Calculated properties

HfC (hafnium monocarbide) (Fm3̄m), Os_Hf center, rich limits from the elemental reference phases or the onset of spontaneous vacancy formation, neglecting secondary compound phases / optB86b-vdW on r²SCAN geometries (remark: not checked against measurements) / solution energy of Os under Hf-rich conditions, relative to bulk Os: 3.61 eV / solution energy of Os under C-rich conditions, relative to bulk Os: 2.19 eV
molybdenite (molybdenum(IV) sulfide) (P6₃/mmc), C_S–Ti_Mo pair, 2H polytype, at the measured lattice, charge 0, Cs symmetry, local vibrational mode: the 3rd highest of 3 / r2SCAN (remark: may lie within the host's longitudinal optical band) / harm. freq.: 498 cm-1 / harmonic frequency with ¹³C substituted for ¹²C at the defect C atom: 487 cm-1 / harmonic ω, ⁴⁸Ti→⁴⁶Ti at a Ti 2.06 Å from the defect C: 499 cm-1
CH₂-bridged OSG (SiCOH) with CH₂ at 25% of the bridging sites (modeled as Si₃₂C₁₆O₄₈H₃₂), reaction Si-C + HBr → Si-Br + H-C of one molecule with one Si-C bond, for one representative 1.85 Å Si–C bond, attacked Si coordinated by 2 O and 2 C, leaving C by 2 H and 2 Si, at 110°, 110° and 111° to the breaking bond / r²SCAN on r²SCAN+rVV10 geometries (remark: barely checked against measurements; the glass is a bond-switching model; probably about 0.2 eV too low, to judge by coupled cluster on molecules) / relative TS energy ΔETS (w.r.t. the gas-phase reactant and guest-free glass): 1.66 eV / barrier height from the molecule's lowest-energy configuration adjacent to the bond: 1.91 eV
a-In–Ga–Zn–O with cation ratio In:Ga:Zn = 3:2:1, O atom (bonded to 2 In and 2 Ga; 2.44 Å from the defect) at an O vacancy holding two H (charge 0; as two H on metals; the missing O was bonded to 1 In and 2 Ga; nearest metals Ga at 2.1 Å, In at 2.1 Å, Ga at 2.4 Å, Ga at 3.2 Å and In at 3.7 Å) / r2SCAN (remark: such values missed their lab check; a learned potential made the glass) / electric quadrupole coupling constant C_Q of the O-17 nucleus: 2.79 MHz / EFG asymmetry parameter η: 0.86
the reaction O2* → 2 O* on Ir(211) precovered with 9.1 O per nm², 1.09 nm² cell / harmonic transition-state theory on RPBE//rev-vdW-DF2 (remark: the layer rearranges into a higher form than its reference, and a lower one may exist; the layer has a lower arrangement that the search missed; the search may have missed a lower arrangement of the layer) / log₁₀ of the forward rate constant kf (s⁻¹) at 200 °C: 10.7 / log₁₀ of the forward rate constant kf (s⁻¹) at 300 °C: 11.1 / log₁₀ of the forward rate constant kf (s⁻¹) at 400 °C: 11.4 / base-10 logarithm of the per-site reverse rate constant in s⁻¹ at 300 °C and unit coverages: 0.2
MoF₆→H₂→NH₃ thermal ALD of Mo₂N on Mo/N-terminated β-Mo₂N (001), doses: 10 Pa for 2 s then 100 Pa for 10 s then 100 Pa for 10 s, with 5 s purges / a mean-field microkinetic model on RPBE//rev-vdW-DF2 (worse than guessing on published processes) (remark: this model missed its lab check; the model lacks some of a nitride's states, so a lack of growth may be false; saturation is unsure, as dense layers rebuild the surface; no growth of Mo2N; that may be false, as this functional puts deposition too far uphill; a gap in growth may be false, as a full layer can jam in the model) / net per-cycle Mo growth at 400 °C: 0.00 atoms/nm² / net per-cycle N growth at 400 °C: 0.00 atoms/nm²
amorphous In-Ga-Zn oxide (In:Ga:Zn = 1:2:1), Ga atom (with a share of the trapped electrons; neighbours O at 1.83, 1.83 and 1.96 Å; nearest metal In at 2.63 Å; 1.67 Å from the defect) at an O vacancy with one H 3.9 Å away (charge -1; as H on metal; the missing O was bonded to 1 In and 2 Ga; the metals nearest to the vacant site are In at 1.4 Å, Ga at 1.7 Å, Zn at 2.2 Å, Ga at 2.8 Å and Zn at 3.6 Å) / r2SCAN (remark: not checked against measurements; a learned potential made the glass; metals trap two of the electrons, and in HSE06 such forms are almost never as stable as charge +1; without the cell's charged background, about 0.2 eV higher per unit of positive charge; with the core hole its sign may differ) / ΔEB(Ga 1s, initial state) with respect to the pristine-film Ga average: -0.08 eV / initial-state contribution to the Ga 1s binding energy shift, referenced to the same atom with no defect present: -0.01 eV
α-cristobalite SiO₂(101) with 4.9 single Si-OH groups per nm², reaction O-Y(C5H5)2* + O3 → O-Y(C5H5)(C5H5O3)* (oxidant's insertion; following O-H* + YCp3 → O-Y(C5H5)2* + CpH; the grafted Y is bonded to one O and one OH of the surface), surface cell area 1.63 nm² / RPBE//r²SCAN+rVV10 (remark: not checked against measurements) / adsorption energy before reaction (negative if bound): -0.20 eV / energy of reaction, from isolated reactants to product: -0.32 eV
single arsenic vacancy near the interface of fully strained Al₀.₂₅Ga₀.₇₅As on (001)-oriented GaAs, in the Al₀.₂₅Ga₀.₇₅As, 2.1 Å away from interface 1, site bonded to 1 aluminum and 3 gallium atoms / HSE06 (remark: one site in one model) / spin-only total magnetic moment of the supercell, charge state +1: 0.00 μB / shortest Al-Ga internuclear distance across the vacancy with the defect in charge state +1: 3.00 Å
orthorhombic Hf0.5Zr0.5O2 between TiN(111) electrodes with 5.6 more O per nm², Ti atom (bonded to 3 N at 1.99 to 2.08 Å, 2 O at 2.17 to 2.27 Å and 1 Cl at 2.45 Å; bonded to the added Cl; in the electrode's outer plane that the polarization points towards) at interstitial Cl (1.5 Å into the orthorhombic Hf0.5Zr0.5O2 from the electrode's outer plane that the polarization points towards) in a stack / r2SCAN (remark: one small model of the interface; the oxide has a head-to-head domain wall; includes a wider rearrangement of the stack; atoms move off their sites) / ground-state Bader charge of Ti: 1.65 e
bare Ru(0001), band of the antisymmetric deformation of CH3 bonded to N (the lower in wavenumber of 2 such; 2 modes per cell) at the reacting site after the step SiMe3* → SiMe2* + Me* (earlier: SiMe3(NMe2) dissociates at its bond to NMe2), 1.0 nm² cell / PBEsol (remark: such values missed their lab check in r2SCAN+rVV10; the product may have lower forms) / harmonic vibrational frequency (intensity-weighted average): 1302 cm-1
free-standing (001) slab of monoclinic (P21/c) Hf₀.₅Zr₀.₅O₂ with 6 cation layers, 2×1 lateral cell, Hf and Zr alternating plane by plane, bare surfaces, 1 Zn on Hf sites and 1 O vacancy per 53 Å² cell, dopants at the outermost cation layer, face with the lower vacuum level before doping / LDA on r²SCAN+rVV10 geometries (remark: not checked against measurements) / Zn incorporation energy (source: wurtzite ZnO, sink: monoclinic HfO₂): -0.456 eV per Zn / vacuum-level step of the doped film minus that of the undoped film (each as the originally higher-level face minus the other): 0.04 eV
Al(CH3)2 adsorbed on Al/Co-terminated CoAl(110) precovered with 3.3 CH2CHCH2 per nm², 0.91 nm² cell / optB88-vdW//rev-vdW-DF2 (remark: the same calculation in rev-vdW-DF2 missed its lab check on clean surfaces) / formation energy referenced to solid Al and gas-phase CH₄ and H₂: -0.21 eV
TiF₄ on Si-terminated C54 TiSi₂(111) with 13.2 preadsorbed F atoms per nm², 1.36 nm² surface supercell / r²SCAN+rVV10//rev-vdW-DF2 (remark: the same calculation in rev-vdW-DF2 missed its lab check on clean surfaces; the surface itself rearranges; the layer rearranges into a lower form than its reference; an adsorbed state may be short-lived; the layer has a lower arrangement that the search missed; the search may have missed a lower arrangement of the layer; may include a further rebuilding of the surface; the layer is metastable) / adsorption energy (negative values indicate binding): -0.41 eV / E_ads − E_ads(clean surface), positive if weaker: -0.13 eV
MgZn₇Se₈ (F4̄3m), Cu_Zn center, ordered alloy, Wyckoff position 4b, coordinated by 4 Se at an average distance of 2.47 Å / r²SCAN with HSE06 band edges + a polaron self-interaction correction (remark: such peaks were too low in GaN; this method missed its lab check on levels) / peak emission energy Eem for electron capture at charge 0 (if radiative): 1.10 eV
C-type yttrium(III) oxide, N_O–V_O pair, charge -1, C1 symmetry, atom: the defect's N, with 4 Y as neighbours / r2SCAN / ωE (stiffest axis, all other atoms clamped): 562 cm-1 / single-atom vibrational frequency along the axis of intermediate stiffness with all other atoms frozen: 507 cm-1 / Einstein wavenumber along the softest principal axis (all other atoms fixed): 434 cm-1
amorphous InGaZnO4 with 6.9 OH per nm², band of the antisymmetric N-C stretch of CH2 bonded to C and N (mixed with the rock of CH3 bonded to C; one mode per cell) at the reacting site before the step O-H* + O-SiH2(NEt2)* → (O)2SiH2* + HNEt2 (earlier: SiH2(NEt2)2 binds at O-H and loses NEt2 as HNEt2), 1.2 nm² cell / rev-vdW-DF2 (remark: one small patch, and a learned potential made the glass) / d_avg of the bonds involved in the stretching mode: 1.478 Å
free-standing graphene with a four-atom hole (one C and its three neighbours), supercell of the sheet containing 68 atoms / HSE06-D3(BJ) on r²SCAN+rVV10 geometries (remark: the spin state depends on the k-mesh) / magnetic moment from the integrated net spin density: 1 μB
In-Ga-O in the amorphous phase (In:Ga at. ratio 2:1), O atom (bonded to 1 In and 2 Ga; 3.15 Å from the defect) at an O vacancy (charge +2; the missing O was bonded to 2 In and 1 Ga; nearest metals Ga at 1.9 Å, In at 2.5 Å, In at 2.8 Å, In at 3.2 Å and In at 3.6 Å) / HSE06 on r²SCAN geometries (remark: such values missed their lab check; a learned potential made the glass; includes a lasting rearrangement of the glass) / electric quadrupole coupling constant C_Q of the O-17 nucleus: 6.05 MHz
the gas-phase dissociative ionization e⁻ + Ti(NH2)3(NMe2) → Ti(NH2)3 + NMe2⁺ (rearranged) + 2 e⁻ / r²SCAN-D4//ωB97X-D3(BJ) (remark: not checked against measurements) / 0 K thermochemical limit for the reaction: 9.18 eV
CH₃OH(ad) → CH₃O(ad) + H(ad) on Mo(110) with toluene precoverage 1.1 nm⁻², 1.75 nm² surface supercell / harmonic transition-state theory on optB88-vdW//rev-vdW-DF2 (remark: the same calculation in rev-vdW-DF2 missed its lab check on clean surfaces' barriers) / log₁₀ of the forward rate constant kf (s⁻¹) at 200 °C: 11.3 / log₁₀ of the forward rate constant kf (s⁻¹) at 300 °C: 11.5 / log₁₀ of the forward rate constant kf (s⁻¹) at 400 °C: 11.7 / base-10 logarithm of the per-site reverse rate constant in s⁻¹ at 300 °C and unit coverages: -2.6
a free-standing (001) film of 6 cation layers cut from monoclinic (P21/c) Hf0.5Zr0.5O2, Hf and Zr in alternate planes, 2×1 cell, bare, doped with 1 La for Hf and 1 interstitial H per 53 Å² cell, dopants in the outermost cation layer at the face with the lower vacuum level before doping / r²SCAN+rVV10 (remark: not checked against measurements; the k-mesh can miss a band edge) / ionization energy of the face with the higher pre-doping vacuum level: 8.10 eV / ionisation energy at the face with the lower vacuum level before doping: 7.08 eV / electron affinity at the face with the higher vacuum level before doping: 3.76 eV / EA of the face with the lower vacuum level before doping: 2.74 eV / computed band gap (counting any surface states): 4.34 eV
initially bare monoclinic WO3(001), after adsorbing 3.7 HBr per nm², 1.08 nm² cell / HSE06//r²SCAN+rVV10 / vacuum-referenced VBM of the slab's upper half: -8.21 eV / vacuum-referenced CBM projected on the upper half of the slab: -6.51 eV
diamond cubic Si (Fd-3m), Au on Si's site next to Bi on Si's site, charge -1, spin 1/2, about C1 symmetry, nucleus: Si with 4 Si at 2.32 to 2.36 Å, 6.08 Å from the atom with the most spin / HSE06 / net unpaired spin inside the atomic Voronoi polyhedron: 0.020 electrons / l = 0 projected spin population in the atom's PAW sphere: 0.002 electrons / spin-up minus spin-down p occupation in the atom's PAW sphere: 0.008 electrons